Relaxed structures from a DFT study of an O vacancy holding one H in amorphous In-W oxide (In:W = 5:1)

They can include metastable forms and reference structures, such as a clean host or a free molecule. Learned potentials proposed many of the starting structures, and made any amorphous part.

A periodic cell (HIn50O104W10, charge +1), relaxed in r2SCAN:
165
Lattice="13.1291 0 0 0 13.1291 0 0 0 13.1291" pbc="T T T"
O 7.831 5.685 0.067
O 10.649 6.724 0.101
In 9.391 8.421 0.347
In 3.602 9.491 0.345
O 0.332 12.06 0.494
O 3.199 1.216 0.794
In 9.203 11.71 0.921
O 12.942 5.549 1.105
W 12.775 3.79 1.223
O 5.58 9.409 1.236
O 3.244 11.236 1.343
O 12.186 1.489 1.394
In 9.996 1.768 1.373
O 6.069 1.935 1.404
O 10.842 3.816 1.412
O 5.16 5.303 1.379
O 1.447 3.291 1.507
In 12.257 7.541 1.493
O 7.932 0.191 1.591
O 8.05 7.927 1.843
In 7.077 6.114 1.94
O 10.739 8.783 2.099
O 2.346 8.604 2.156
O 8.07 10.433 2.171
In 5.553 3.597 2.461
W 6.742 9.245 2.516
O 10.528 12.133 2.622
In 12.651 12.889 2.574
W 6.603 0.54 2.808
In 3.099 1.05 2.844
O 2.244 5.784 2.849
In 1.901 10.778 2.796
O 4.96 13.009 2.841
O 7.339 4.445 3.149
O 1.599 12.826 3.068
O 6.08 7.516 3.187
O 12.812 3.77 3.274
O 0.107 7.662 3.335
O 9.706 2.023 3.406
W 1.994 7.412 3.533
O 12.964 10.922 3.452
O 3.931 3.037 3.551
In 10.964 10.162 3.571
In 1.801 3.79 3.661
O 6.56 1.992 3.881
O 6.002 10.14 3.913
H 1.747 1.933 3.971
O 7.488 12.67 4.127
In 9.692 0.08 4.529
In 11.537 2.695 4.45
O 11.842 0.575 4.574
In 8.208 3.183 4.633
O 3.539 7.489 4.565
O 2.071 9.657 4.583
O 8.172 8.777 4.784
O 9.615 11.119 5.03
O 10.355 7.043 5.072
In 5.577 7.153 5.093
In 7.442 10.852 5.228
O 1.255 6.825 5.266
O 10.09 3.995 5.441
O 7.673 6.176 5.416
O 11.867 9.358 5.471
In 4.554 3.278 5.614
In 0.496 10.617 5.566
O 2.513 3.989 5.696
In 12.432 7.354 5.69
O 8.852 1.555 5.833
O 4.164 1.208 5.914
W 8.863 7.578 5.901
O 1.658 12.582 6.014
O 4.881 5.462 6.114
O 12.707 2.591 6.224
In 3.423 9.502 6.183
O 3.994 11.557 6.22
O 6.549 3.283 6.256
O 5.36 8.8 6.303
In 13.029 0.55 6.455
O 12.189 5.351 6.472
In 2.781 5.995 6.514
O 12.395 11.697 6.794
In 10.545 10.682 6.9
W 3.286 13.095 6.853
W 10.636 4.71 7.082
In 6.88 5.254 7.208
O 9.574 8.767 7.167
O 7.315 10.599 7.217
In 1.098 3.377 7.375
O 2.927 7.837 7.395
O 1.581 10.006 7.407
O 7.561 7.383 7.544
O 9.643 12.569 7.518
O 1.975 1.415 7.632
In 7.777 1.915 7.559
O 9.933 6.275 7.58
O 8.575 4.059 7.721
O 0.115 7.746 7.801
O 1.644 5.195 8.022
In 6.284 9.042 8.114
O 6.802 0.316 8.34
O 11.13 3.722 8.474
O 3.947 12.906 8.517
O 12.572 0.494 8.575
W 1.497 8.497 8.617
In 8.035 11.823 8.741
O 5.767 5.037 8.899
O 11.123 10.397 8.859
In 10.584 0.603 9.018
In 12.934 11.354 8.975
In 9.198 7.895 9.139
O 3.471 9.445 9.263
O 8.98 1.992 9.442
O 5.396 2.356 9.475
O 1.564 12.188 9.526
O 0.694 3.101 9.581
In 1.254 1.08 9.663
O 3.363 4.059 9.841
In 8.739 4.108 9.84
O 2.179 7.219 9.866
O 0.644 9.485 9.919
O 8.307 9.798 9.874
O 6.215 11.194 9.903
O 8.442 6.188 9.999
O 6.086 8.252 9.986
In 5.591 0.279 10.072
In 1.604 5.158 10.137
W 5.095 3.95 10.19
In 3.289 11.242 10.166
O 9.398 12.426 10.308
In 12.017 3.503 10.588
O 12.76 5.538 10.579
In 4.079 7.927 10.627
O 10.535 8.334 10.671
In 10.307 10.521 10.79
O 11.291 1.499 10.94
O 6.965 4.019 11.062
O 12.189 11.642 11.136
O 10.263 4.391 11.187
O 4.984 5.951 11.227
W 6.782 9.971 11.294
O 3.984 12.819 11.297
In 7.003 6.472 11.387
O 6.978 0.867 11.535
In 9.053 1.058 11.478
In 11.902 7.089 11.49
O 1.311 1.074 11.818
O 5.035 9.785 11.8
O 2.317 10.605 12.034
O 4.646 3.329 12.085
O 7.611 8.43 12.114
O 2.178 4.706 12.218
In 0.268 10.326 12.202
O 7.482 11.108 12.417
In 12.334 0.367 12.451
In 6.591 2.55 12.629
O 12.793 3.314 12.626
O 3.426 7.659 12.625
In 2.437 2.711 12.711
O 12.929 8.409 12.811
O 10.083 10.257 12.851
O 8.741 2.68 13.026
In 3.829 5.654 12.989
In 2.553 12.608 12.951
O 10.182 0.187 13.079
In 9.647 4.747 13.088

A periodic cell (HIn50O104W10, charge +1), relaxed in HSE06:
165
Lattice="13.1291 0 0 0 13.1291 0 0 0 13.1291" pbc="T T T"
O 7.845 5.675 0.085
O 10.64 6.744 0.082
In 3.592 9.468 0.331
In 9.381 8.429 0.37
O 0.32 12.072 0.487
O 3.165 1.223 0.776
In 9.211 11.707 0.925
O 12.916 5.549 1.133
W 12.763 3.801 1.237
O 5.546 9.385 1.268
O 3.217 11.211 1.324
O 12.182 1.482 1.39
In 10.012 1.782 1.357
O 6.07 1.934 1.397
O 10.836 3.824 1.401
O 5.166 5.298 1.375
O 1.43 3.306 1.512
In 12.247 7.55 1.487
O 7.9 0.158 1.574
O 8.031 7.915 1.834
In 7.073 6.102 1.951
O 10.745 8.792 2.107
O 8.048 10.41 2.124
O 2.376 8.594 2.174
In 5.558 3.591 2.447
W 6.735 9.234 2.51
O 10.539 12.115 2.616
In 12.666 12.891 2.567
W 6.6 0.523 2.793
In 3.101 1.062 2.817
In 1.93 10.791 2.822
O 4.952 13.023 2.828
O 2.229 5.783 2.866
O 1.611 12.836 3.051
O 7.329 4.437 3.154
O 6.107 7.512 3.212
O 12.81 3.744 3.272
O 0.126 7.673 3.301
O 9.72 2.015 3.385
W 1.991 7.409 3.527
O 12.985 10.939 3.461
O 3.954 3.033 3.553
In 11 10.163 3.576
In 1.807 3.79 3.66
O 6.589 1.969 3.85
O 6.038 10.128 3.915
H 1.765 1.94 3.952
O 7.486 12.655 4.099
In 9.7 0.076 4.486
In 11.543 2.688 4.46
O 11.836 0.577 4.569
In 8.216 3.16 4.609
O 3.524 7.474 4.567
O 2.086 9.681 4.594
O 8.201 8.787 4.816
O 9.635 11.133 5.027
O 10.355 7.055 5.089
In 5.551 7.16 5.1
In 7.472 10.856 5.218
O 1.24 6.845 5.258
O 10.094 3.961 5.447
O 7.675 6.202 5.428
O 11.883 9.358 5.462
In 4.562 3.288 5.611
In 0.502 10.612 5.578
O 2.526 3.998 5.683
In 12.431 7.361 5.713
O 8.849 1.529 5.799
W 8.873 7.582 5.919
O 4.163 1.235 5.976
O 1.648 12.613 6.043
O 4.881 5.469 6.128
O 12.749 2.573 6.208
O 6.567 3.28 6.221
In 3.422 9.52 6.199
O 3.97 11.584 6.199
O 5.344 8.795 6.315
In 13.005 0.538 6.454
O 12.154 5.362 6.452
In 2.758 6.004 6.511
O 12.395 11.687 6.793
In 10.537 10.698 6.906
W 3.28 13.103 6.868
W 10.622 4.712 7.076
In 6.892 5.236 7.173
O 9.582 8.774 7.18
O 7.303 10.635 7.203
In 1.125 3.353 7.371
O 2.925 7.841 7.389
O 1.593 10.009 7.404
In 7.82 1.9 7.534
O 9.629 12.572 7.542
O 9.915 6.27 7.567
O 7.577 7.382 7.552
O 1.995 1.423 7.68
O 8.592 4.048 7.709
O 0.137 7.755 7.798
O 1.625 5.177 8.002
In 6.332 9.043 8.084
O 6.806 0.366 8.377
O 11.147 3.755 8.459
O 3.924 12.852 8.519
O 12.553 0.498 8.563
W 1.507 8.502 8.62
In 8.016 11.847 8.743
O 5.884 4.902 8.891
O 11.107 10.447 8.861
In 10.581 0.58 9.043
In 12.923 11.348 8.983
In 9.198 7.891 9.144
O 3.419 9.442 9.293
O 9.004 1.993 9.434
O 5.238 2.309 9.598
O 0.696 3.112 9.598
O 1.521 12.2 9.561
In 1.216 1.086 9.669
In 8.72 4.106 9.829
O 3.415 4.23 9.834
O 2.177 7.22 9.854
O 6.068 8.294 9.95
O 0.636 9.483 9.896
O 8.303 9.792 9.86
O 6.237 11.215 9.914
O 8.461 6.188 10.019
In 5.582 0.255 10.102
In 1.582 5.171 10.123
W 5.106 3.949 10.218
In 3.233 11.239 10.167
O 9.385 12.428 10.319
In 12.017 3.508 10.599
O 12.754 5.545 10.617
In 4.087 7.927 10.616
O 10.567 8.347 10.622
In 10.29 10.518 10.786
O 11.308 1.494 10.947
O 6.982 3.985 11.069
O 10.245 4.351 11.179
O 5.047 5.972 11.204
O 12.17 11.624 11.153
W 6.777 9.963 11.276
O 3.976 12.772 11.306
In 7.042 6.475 11.414
O 6.981 0.868 11.537
In 9.048 1.062 11.479
In 11.901 7.116 11.488
O 1.298 1.078 11.814
O 5.049 9.77 11.806
O 2.292 10.594 12.043
O 4.665 3.393 12.115
O 7.619 8.426 12.093
O 2.195 4.696 12.208
In 0.254 10.339 12.224
O 7.467 11.081 12.402
In 12.322 0.356 12.451
In 6.593 2.538 12.629
O 12.787 3.334 12.647
O 3.458 7.636 12.607
In 2.372 2.717 12.724
O 12.913 8.425 12.816
O 10.054 10.25 12.844
In 3.874 5.621 12.941
In 2.554 12.601 12.948
O 8.746 2.67 13.028
O 10.17 0.191 13.084
In 9.652 4.746 13.07

A periodic cell (HIn50O104W10, charge +1), relaxed in r2SCAN:
165
Lattice="13.1291 0 0 0 13.1291 0 0 0 13.1291" pbc="T T T"
O 8.832 2.68 0.026
O 10.345 0.234 0.087
In 9.615 4.769 0.066
In 3.686 5.787 0.083
O 10.601 6.743 0.122
O 7.823 5.708 0.159
O 0.433 11.718 0.346
In 3.665 9.661 0.374
O 3.111 1.224 0.52
In 9.308 8.407 0.456
In 9.241 11.683 0.938
O 5.199 5.064 1.26
O 12.817 5.547 1.343
O 5.53 9.357 1.324
O 3.184 11.558 1.299
In 12.231 7.585 1.413
O 6.143 1.936 1.514
In 9.861 1.748 1.637
W 12.614 3.813 1.649
O 10.718 3.92 1.633
O 8.125 0.265 1.702
O 1.404 3.396 1.899
O 8.005 7.825 1.946
O 2.137 8.968 1.895
In 6.98 5.99 2.021
O 10.717 8.755 2.13
O 8.061 10.351 2.148
In 1.371 10.985 2.244
O 11.952 1.84 2.294
O 2.385 6.295 2.262
In 3.271 0.432 2.422
In 5.333 3.46 2.605
W 6.733 9.177 2.578
O 10.533 12.043 2.579
O 5.339 12.664 2.603
W 6.748 0.501 2.91
O 1.327 13 2.875
In 12.368 13.022 2.982
O 6.026 7.452 3.235
O 7.172 4.356 3.27
W 2.025 7.703 3.287
O 0.117 7.782 3.297
H 3.758 1.732 3.458
O 12.835 10.981 3.527
O 12.807 4.009 3.614
In 10.849 10.161 3.59
O 9.49 1.974 3.691
In 1.828 4.366 3.796
O 3.944 4.202 3.87
O 5.993 10.12 3.937
O 6.328 1.898 4.018
O 3.548 7.688 4.298
O 7.536 12.664 4.308
O 1.985 9.621 4.406
In 11.431 2.664 4.515
In 8.013 3.189 4.809
O 8.13 8.748 4.757
O 11.602 0.507 4.905
O 1.362 6.394 4.87
O 10.291 7.039 5.047
In 5.447 7.031 5.111
O 9.574 11.073 5.102
In 9.492 0.123 5.245
In 7.384 10.755 5.326
In 12.497 7.257 5.44
O 11.9 9.283 5.434
O 7.58 6.178 5.5
In 0.534 10.589 5.494
O 10.01 3.977 5.555
In 4.447 3.417 5.747
In 3.503 9.563 5.835
O 4.03 11.661 5.803
O 1.611 12.617 5.82
O 2.327 3.844 5.862
W 8.815 7.561 5.906
O 4.135 1.344 6.054
O 8.578 1.699 6.184
O 5.367 8.799 6.217
O 12.541 2.55 6.348
O 6.42 3.433 6.404
O 4.725 5.563 6.382
O 12.13 5.416 6.464
In 13.016 0.517 6.579
In 2.597 5.908 6.585
W 3.253 13.055 6.65
O 12.499 11.591 6.846
In 10.634 10.568 6.87
W 10.598 4.753 7.131
O 2.963 7.844 7.122
O 9.502 8.79 7.139
O 1.834 10.091 7.312
O 7.154 10.587 7.317
In 6.824 5.365 7.377
O 9.664 12.555 7.42
In 0.953 3.327 7.477
O 9.845 6.322 7.549
O 0.297 7.813 7.543
O 1.814 1.312 7.615
O 7.486 7.46 7.616
In 7.479 2.127 7.876
O 8.516 4.145 7.871
O 1.419 5.198 8.091
In 5.997 9.041 8.172
O 3.818 12.661 8.289
W 1.674 8.512 8.405
O 6.82 0.282 8.48
O 11.121 3.862 8.585
O 12.501 0.405 8.666
O 11.069 10.435 8.849
In 8.043 11.773 8.766
In 10.499 0.664 8.996
In 12.926 11.304 8.982
In 9.085 7.929 9.128
O 3.769 9.381 9.123
O 5.967 5.278 9.212
O 5.68 2.512 9.329
O 8.978 2.045 9.569
In 1.247 1.006 9.669
O 0.747 3.035 9.716
O 3.481 4.135 9.684
O 2.326 7.233 9.701
O 1.531 12.111 9.729
O 0.793 9.461 9.758
In 8.868 4.189 9.95
In 3.42 11.224 9.939
O 8.33 9.839 9.951
O 6.201 11.199 9.991
O 6.144 8.235 10.078
In 5.725 0.368 10.223
In 1.701 5.16 10.178
O 8.615 6.256 10.21
W 5.155 3.985 10.269
O 9.433 12.448 10.319
O 10.624 8.314 10.498
In 4.124 7.904 10.72
In 12.127 3.428 10.84
O 12.89 5.426 10.803
In 10.295 10.44 10.799
O 11.303 1.461 10.987
O 12.207 11.414 11.11
O 3.947 12.906 11.053
O 7.107 4.069 11.178
O 10.4 4.428 11.345
O 4.928 5.936 11.423
In 6.989 6.422 11.427
In 11.73 6.929 11.436
W 6.821 9.977 11.363
In 9.137 1.088 11.579
O 7.058 0.924 11.705
O 1.063 0.969 11.836
O 4.802 3.206 11.92
O 5.082 9.783 11.87
O 2.493 10.556 11.904
In 0.46 10.063 11.963
O 7.618 8.432 12.184
In 12.285 0.024 12.308
O 2.25 4.638 12.252
O 7.509 11.136 12.482
In 2.497 12.63 12.616
O 3.358 7.768 12.681
O 12.923 8.26 12.682
In 6.68 2.667 12.77
O 10.06 10.205 12.861
In 1.934 2.738 12.972
O 12.851 3.14 13.058

A periodic cell (HIn50O104W10, charge +1), relaxed in HSE06:
165
Lattice="13.1291 0 0 0 13.1291 0 0 0 13.1291" pbc="T T T"
In 9.624 4.776 0.035
O 10.377 0.228 0.06
O 10.595 6.753 0.103
O 7.798 5.637 0.172
O 0.445 11.716 0.332
In 9.325 8.429 0.449
In 3.638 9.583 0.405
O 3.105 1.167 0.581
In 9.286 11.678 0.916
O 12.799 5.525 1.321
O 3.154 11.47 1.345
O 6.234 1.939 1.443
O 5.167 5.176 1.37
In 12.227 7.581 1.431
O 5.511 9.387 1.351
In 9.869 1.751 1.603
W 12.582 3.802 1.606
O 10.701 3.923 1.607
O 8.194 0.266 1.658
O 1.346 3.275 1.819
O 7.989 7.856 1.901
In 7.002 6.036 2.042
O 2.098 8.853 1.961
O 10.71 8.772 2.117
O 8.063 10.365 2.109
O 11.928 1.837 2.265
In 1.359 10.913 2.304
O 5.462 12.622 2.447
In 3.258 0.318 2.454
In 5.47 3.464 2.527
W 6.736 9.216 2.564
O 10.553 12.021 2.554
O 2.219 6.107 2.665
W 6.802 0.488 2.833
O 1.27 12.953 2.822
In 12.354 13.014 2.966
O 7.225 4.385 3.261
O 6.066 7.503 3.256
O 0.039 7.795 3.307
W 1.948 7.684 3.434
O 12.838 3.981 3.56
In 1.885 4.164 3.647
In 10.845 10.163 3.588
O 12.808 10.969 3.553
O 9.501 1.986 3.663
O 3.909 3.717 3.734
H 3.769 1.184 3.812
O 6.353 1.875 3.939
O 6.037 10.149 3.935
O 7.572 12.677 4.255
O 3.534 7.744 4.35
O 1.983 9.719 4.405
In 11.441 2.673 4.476
In 8.009 3.153 4.78
O 8.145 8.789 4.79
O 11.598 0.531 4.887
O 1.274 6.866 5.139
O 10.26 7.063 5.056
In 5.45 7.155 5.129
O 9.587 11.102 5.098
In 9.503 0.141 5.23
In 7.406 10.808 5.315
O 10.018 3.962 5.536
O 7.556 6.235 5.488
In 12.399 7.332 5.507
O 11.862 9.333 5.481
In 0.51 10.606 5.518
In 4.443 3.434 5.697
O 2.292 3.998 5.735
O 4.026 11.71 5.845
W 8.797 7.591 5.924
In 3.439 9.606 5.902
O 1.611 12.664 5.852
O 4.134 1.412 6.178
O 8.55 1.686 6.162
O 4.697 5.577 6.233
O 12.574 2.574 6.294
O 5.32 8.88 6.253
O 6.411 3.438 6.366
O 12.102 5.45 6.477
In 13.008 0.546 6.571
In 2.595 5.99 6.558
W 3.244 13.094 6.671
O 12.49 11.63 6.848
In 10.623 10.599 6.878
W 10.575 4.763 7.097
O 2.995 7.872 7.237
O 9.508 8.794 7.159
In 6.831 5.363 7.318
O 1.784 10.071 7.322
O 7.182 10.618 7.3
In 0.972 3.365 7.412
O 9.658 12.571 7.414
O 9.79 6.309 7.512
O 1.789 1.38 7.618
O 7.469 7.481 7.595
O 0.29 7.794 7.726
O 8.488 4.13 7.839
In 7.465 2.116 7.856
O 1.541 5.163 8.09
In 6.032 9.086 8.166
O 3.73 12.674 8.315
O 6.812 0.287 8.492
O 11.083 3.881 8.542
W 1.683 8.503 8.492
O 12.487 0.429 8.641
O 11.092 10.447 8.839
In 8.048 11.791 8.765
In 10.499 0.663 8.98
In 12.934 11.317 8.977
O 5.872 5.199 9.08
In 9.084 7.939 9.128
O 3.732 9.416 9.19
O 5.646 2.462 9.395
O 8.992 2.04 9.536
In 1.198 1.055 9.657
O 0.702 3.068 9.7
O 3.476 4.087 9.803
O 2.317 7.23 9.778
O 0.834 9.521 9.805
O 1.485 12.172 9.77
In 8.887 4.185 9.897
O 8.347 9.836 9.935
O 6.142 8.278 10.05
In 3.332 11.241 9.968
O 6.236 11.195 9.997
O 8.574 6.249 10.138
In 5.728 0.32 10.243
In 1.69 5.138 10.184
W 5.181 3.979 10.255
O 9.447 12.446 10.295
O 10.635 8.303 10.479
In 4.144 7.938 10.729
O 12.891 5.443 10.816
In 10.302 10.433 10.773
In 12.117 3.445 10.852
O 11.323 1.462 10.969
O 7.133 4.079 11.096
O 12.199 11.412 11.108
O 3.969 12.854 11.101
O 10.382 4.434 11.311
O 5.013 5.965 11.338
In 11.767 6.97 11.444
W 6.822 9.965 11.351
In 7.049 6.428 11.45
In 9.175 1.078 11.553
O 7.099 0.91 11.666
O 1.087 0.976 11.842
O 5.114 9.756 11.909
O 2.492 10.525 11.949
O 4.873 3.335 11.997
In 0.448 10.084 11.984
O 7.648 8.415 12.153
In 12.305 0.019 12.287
O 2.261 4.585 12.271
O 7.516 11.105 12.463
In 6.744 2.655 12.694
O 3.438 7.691 12.699
O 12.912 8.284 12.708
In 2.497 12.591 12.662
O 10.062 10.206 12.829
In 1.934 2.678 12.97
O 12.811 3.151 13.024
O 8.871 2.674 13.103
In 3.819 5.668 13.065

A periodic cell (HIn50O104W10, net moment 1 μB), relaxed in r2SCAN:
165
Lattice="13.1291 0 0 0 13.1291 0 0 0 13.1291" pbc="T T T"
O 8.104 5.946 0.104
O 10.772 6.697 0.087
In 9.391 8.321 0.312
In 3.542 9.509 0.339
O 3.21 1.223 0.511
O 0.304 11.989 0.513
In 9.064 11.698 0.967
O 5.395 5.17 1.185
W 12.801 3.727 1.312
O 13.011 5.487 1.257
O 5.446 9.353 1.333
O 3.211 11.338 1.302
O 12.13 1.459 1.362
In 9.948 1.772 1.415
O 10.867 3.79 1.409
In 12.281 7.501 1.493
O 5.919 2.039 1.567
O 1.428 3.121 1.589
O 7.847 0.276 1.662
O 8.009 8.028 1.839
In 7.2 6.104 1.957
O 2.205 8.809 2.026
O 10.757 8.732 2.122
O 7.856 10.527 2.273
In 3.085 1.144 2.529
O 2.369 6.042 2.514
W 6.639 9.208 2.592
O 10.463 12.115 2.634
In 12.567 12.959 2.632
In 5.542 3.712 2.693
In 1.84 10.98 2.754
O 4.955 12.997 2.835
W 6.551 0.593 2.919
O 7.561 4.379 3.032
O 1.542 13.075 3.045
O 6.111 7.432 3.21
O 12.787 3.686 3.329
O 9.691 2.009 3.445
H 3.683 2.507 3.443
W 2.045 7.549 3.367
O 0.132 7.667 3.379
O 12.961 11.024 3.503
In 10.988 10.152 3.565
O 6.472 2.053 4.011
In 1.593 4.372 4.044
O 5.853 10.056 4.031
O 4.715 4.696 4.241
O 7.437 12.71 4.223
O 3.597 7.68 4.353
In 9.67 0.078 4.547
O 2.095 9.758 4.517
O 11.793 0.591 4.603
In 11.485 2.736 4.596
O 8.19 8.807 4.637
In 8.266 3.248 4.675
O 1.414 6.409 5.049
In 5.382 6.635 4.956
O 9.6 11.108 5.03
O 10.254 6.947 5.213
In 7.423 10.835 5.192
O 7.57 6.193 5.416
O 11.917 9.267 5.423
O 10.099 4.032 5.521
In 12.543 7.256 5.591
In 0.524 10.561 5.612
W 8.752 7.622 5.835
In 3.759 9.441 5.764
O 8.883 1.563 5.864
In 4.639 3.399 5.904
O 2.583 3.868 5.938
O 1.685 12.551 5.959
O 4.217 1.265 6.074
O 12.909 2.519 6.146
O 4.059 11.535 6.066
O 12.196 5.303 6.247
O 5.476 8.412 6.223
In 13.043 0.495 6.449
O 6.7 3.344 6.381
O 4.831 5.537 6.746
O 12.337 11.675 6.737
In 2.721 6.003 6.765
W 3.316 13.028 6.802
In 10.509 10.669 6.898
O 2.771 8.056 7.094
O 9.491 8.798 7.098
W 10.732 4.796 7.227
O 7.16 10.583 7.186
In 6.948 5.311 7.314
In 1.144 3.259 7.488
O 9.563 12.536 7.541
In 7.784 1.867 7.559
O 7.728 7.299 7.61
O 0.182 7.726 7.644
O 1.356 10.19 7.61
O 1.96 1.27 7.703
O 8.848 4.34 7.724
O 10.496 6.365 8.039
In 6.288 8.898 8.025
O 1.389 5.177 8.057
O 6.741 0.352 8.416
O 11.424 3.656 8.401
O 3.863 12.674 8.467
O 12.531 0.433 8.573
W 1.483 8.551 8.551
In 7.946 11.79 8.73
O 11.054 10.365 8.87
In 10.538 0.577 9.036
In 12.903 11.255 8.953
O 6.404 4.439 9.065
In 9.312 7.885 9.147
O 3.397 9.386 9.232
O 8.945 2.061 9.383
O 3.624 4.543 9.59
In 1.204 0.964 9.697
O 4.97 2.23 9.652
O 0.841 3.043 9.732
O 2.255 7.185 9.691
O 1.432 12.075 9.79
In 8.583 4.158 9.874
O 6.047 8.292 9.935
O 8.284 9.813 9.873
O 6.182 11.242 9.942
O 0.531 9.288 9.967
In 1.643 5.177 10.144
O 8.463 6.246 10.091
In 3.276 11.186 10.109
In 5.578 0.263 10.179
W 5.109 3.878 10.297
O 9.31 12.465 10.322
In 12.047 3.483 10.604
O 12.791 5.517 10.64
In 4.064 7.9 10.623
O 10.507 8.371 10.786
In 10.22 10.549 10.837
O 11.239 1.481 10.948
O 10.227 4.281 11.133
O 5.051 5.986 11.203
O 12.093 11.585 11.171
O 3.918 12.761 11.249
W 6.744 9.978 11.293
O 6.947 4.042 11.35
In 11.982 7.149 11.45
In 9.008 1.122 11.497
In 7.032 6.478 11.485
O 6.933 0.965 11.618
O 1.14 0.994 11.837
O 5 9.761 11.797
O 2.302 10.529 12.011
O 4.591 3.37 12.061
O 7.57 8.465 12.111
O 2.22 4.711 12.18
In 0.251 10.293 12.178
O 7.402 11.125 12.438
In 12.228 0.277 12.478
O 3.422 7.628 12.628
In 2.142 2.713 12.673
O 12.856 3.329 12.659
In 6.542 2.591 12.829
O 12.987 8.385 12.841
In 2.462 12.575 12.837
O 9.962 10.242 12.911
In 3.89 5.631 12.995
O 10.076 0.167 13.11
O 8.727 2.702 13.089
In 9.731 4.725 13.052

A periodic cell (HIn50O104W10, net moment 1 μB), relaxed in HSE06:
165
Lattice="13.1291 0 0 0 13.1291 0 0 0 13.1291" pbc="T T T"
O 8.072 5.888 0.12
O 10.744 6.726 0.071
In 9.384 8.349 0.343
In 3.538 9.502 0.332
O 3.143 1.244 0.499
O 0.277 12.01 0.514
In 9.085 11.698 0.967
O 5.369 5.195 1.224
W 12.768 3.736 1.338
O 12.974 5.487 1.269
O 3.181 11.326 1.291
O 12.115 1.459 1.375
In 9.953 1.781 1.402
O 10.842 3.795 1.372
O 5.429 9.348 1.357
In 12.265 7.5 1.492
O 5.96 2.053 1.554
O 1.375 3.126 1.601
O 7.851 0.261 1.654
O 8.003 8.005 1.832
In 7.189 6.095 1.969
O 10.77 8.745 2.133
O 2.233 8.82 2.061
O 7.868 10.493 2.214
In 3.09 1.145 2.513
O 2.396 6.084 2.475
W 6.644 9.206 2.581
O 10.479 12.098 2.631
In 12.585 12.958 2.618
In 5.551 3.709 2.684
In 1.872 10.987 2.793
O 4.968 13.011 2.793
W 6.56 0.59 2.896
O 1.559 13.075 3.039
O 7.556 4.383 3.054
O 6.127 7.445 3.219
O 12.724 3.691 3.32
O 9.691 2.003 3.427
H 3.696 2.501 3.421
W 2.055 7.534 3.358
O 0.153 7.643 3.353
O 12.979 11.037 3.502
In 11.021 10.156 3.572
O 6.487 2.033 3.993
O 5.908 10.073 4.011
In 1.565 4.338 4.091
O 7.438 12.696 4.188
O 4.76 4.679 4.25
O 3.584 7.679 4.368
In 9.673 0.076 4.501
O 2.099 9.783 4.545
O 11.787 0.598 4.596
In 11.477 2.725 4.613
In 8.268 3.228 4.668
O 8.215 8.817 4.652
In 5.374 6.648 4.95
O 1.422 6.418 5.048
O 9.616 11.122 5.026
O 10.234 6.937 5.227
In 7.444 10.844 5.191
O 7.555 6.228 5.429
O 11.947 9.243 5.396
O 10.095 3.999 5.534
In 12.562 7.251 5.595
In 0.515 10.556 5.624
O 8.863 1.533 5.834
W 8.755 7.633 5.843
In 3.724 9.435 5.812
In 4.653 3.403 5.904
O 2.611 3.874 5.976
O 1.666 12.568 5.991
O 4.196 1.267 6.093
O 12.933 2.511 6.138
O 4.019 11.54 6.087
O 12.178 5.311 6.218
O 5.458 8.436 6.221
In 13.021 0.49 6.442
O 6.706 3.323 6.398
O 4.836 5.551 6.728
O 12.319 11.67 6.716
In 2.725 6 6.776
W 3.299 13.036 6.817
In 10.481 10.701 6.909
O 2.78 8.043 7.126
O 9.505 8.808 7.097
W 10.729 4.816 7.219
O 7.181 10.588 7.178
In 6.946 5.309 7.295
In 7.78 1.806 7.536
In 1.161 3.247 7.493
O 7.743 7.306 7.611
O 1.329 10.162 7.614
O 9.532 12.543 7.562
O 1.962 1.278 7.733
O 8.857 4.392 7.712
O 0.208 7.702 7.652
O 10.52 6.377 8.03
In 6.32 8.897 7.999
O 1.417 5.152 8.07
O 6.735 0.334 8.434
O 11.421 3.697 8.39
O 3.845 12.676 8.469
O 12.502 0.43 8.551
W 1.477 8.534 8.577
In 7.935 11.781 8.751
O 11.048 10.418 8.864
In 12.905 11.234 8.942
In 10.525 0.565 9.041
O 6.396 4.511 9.066
In 9.325 7.878 9.143
O 8.947 2.062 9.339
O 3.34 9.39 9.274
O 3.634 4.525 9.637
In 1.148 0.964 9.689
O 5.038 2.25 9.677
O 0.81 3.038 9.738
O 2.261 7.173 9.699
In 8.595 4.164 9.842
O 1.407 12.083 9.765
O 6.024 8.335 9.902
O 8.291 9.809 9.87
O 0.514 9.261 9.963
O 6.195 11.245 9.963
O 8.492 6.252 10.103
In 3.235 11.199 10.108
In 5.58 0.261 10.199
In 1.647 5.168 10.154
W 5.143 3.897 10.305
O 9.313 12.464 10.329
In 12.045 3.496 10.621
In 4.072 7.904 10.623
O 12.808 5.526 10.685
O 10.557 8.388 10.726
In 10.221 10.543 10.831
O 11.233 1.479 10.943
O 10.222 4.268 11.121
O 5.088 6.007 11.209
O 12.09 11.566 11.186
O 7 4.029 11.315
W 6.743 9.961 11.285
O 3.918 12.742 11.25
In 9.014 1.117 11.492
In 7.066 6.463 11.491
In 11.983 7.165 11.454
O 6.949 0.956 11.616
O 1.108 0.974 11.821
O 5.015 9.741 11.813
O 2.275 10.541 12.021
O 4.678 3.416 12.069
O 7.583 8.45 12.091
O 2.256 4.674 12.173
In 0.234 10.307 12.221
O 7.398 11.092 12.427
In 12.209 0.267 12.47
O 3.431 7.621 12.62
In 2.019 2.707 12.69
O 12.847 3.327 12.678
In 6.574 2.589 12.808
In 2.46 12.578 12.835
O 12.968 8.398 12.856
O 9.955 10.241 12.9
In 9.719 4.73 13.024
In 3.914 5.619 12.975
O 10.078 0.169 13.112
O 8.742 2.685 13.07
